Simulation summary

crystal & space group & theory & r2SCAN-calculated average linear thermal expansivity at T = 300 K [×10⁻⁶ K⁻¹] & r²SCAN mean coefficient of linear thermal expansion (CLTE) between 300 and 1000 K [×10⁻⁶ K⁻¹] & average Grüneisen parameter at 300 K (r2SCAN) & thermal pressure coefficient αK_T at 300 K calculated with r²SCAN [MPa/K] & observed \\
\hline
NiCo & R$\bar{3}$m, #166 & r2SCAN, quasi-harmonic to first order & 12.2 & 13.1 & 2.13 & 7.87 & - \\
Hf3Ni3Sb4 & I-43d & r2SCAN, quasi-harmonic to first order & 10.5 & 10.9 & 1.97 & 4.19 & - \\
Y3ZrO & Pm-3m & r2SCAN, quasi-harmonic to first order & 11.32 & 11.8 & 1.35 & 2.31 & - \\
Ni$_{3}$ScSi$_{2}$ & C2/m, #12 & r2SCAN, quasi-harmonic to first order & 9.6 & 10.65 & 1.67 & 4.74 & - \\
Ga$_{2}$FeZr$_{6}$ & P$\bar{6}$2m, #189 & r2SCAN, quasi-harmonic to first order & 10.47 & 11.1 & 1.57 & 3.22 & - \\
Zn$_{3}$MgSe$_{4}$ & P$\bar{4}$3m, #215 & r2SCAN, quasi-harmonic to first order & 7.4 & 8.0 & 0.81 & 1.34 & - \\
Mo3Si4 & I4/mmm & r2SCAN, quasi-harmonic to first order & 6.5 & 7.3 & 1.66 & 4.32 & - \\
Ti$_{4}$ScN$_{5}$ & Immm, #71 & r2SCAN, quasi-harmonic to first order & 7.6 & 9.22 & 1.94 & 6.14 & - \\
Ti2SnC MAX phase & P63/mmc & r2SCAN, quasi-harmonic to first order & 8.2 & 9.29 & 1.51 & 3.46 & linear thermal expansion coefficient 10 10⁻⁶/K (211 MAX phase, polycrystal, dilatometry) \\
VAs & Cmcm & r2SCAN, quasi-harmonic to first order & 11.0 & 11.6 & 1.40 & 3.27 & - \\
Zr$_{8}$GeSi$_{7}$ & P$\bar{1}$, #2 & r2SCAN, quasi-harmonic to first order & 7.6 & 8.35 & 1.59 & 3.29 & - \\
ZrY$_{2}$N$_{3}$ & I4/mmm, #139 & r2SCAN, quasi-harmonic to first order & 8.0 & 9.1 & 1.82 & 4.53 & - \\